Calculated properties

formula, case, functional, remark, quadrupole coupling constant CQ(²⁷Al) [MHz]
AlN (aluminum nitride), "oxygen incorporated on the nitrogen sublattice paired with hafnium incorporated on the aluminum sublattice, charge -1, spin 1/2, about Cs symmetry, nucleus: Al with 4 N at 1.86 to 1.90 Å, 3.32 Å from the atom with the most spin, mean of 2 alike", PBEsol on HSE06 geometries, "the sign means little, as η is near 1", -1.76